Simulation summary

r2SCAN gives Sr2Pt3Si5 (Ibam) a width of the hyperbolic range of photon energy of 0.00 eV, a chroma C* of 6, a lightness L* of 74, a redness a* of 3, a yellowness b* of 5 and a least plasma energy over polarisations of 2.90 eV.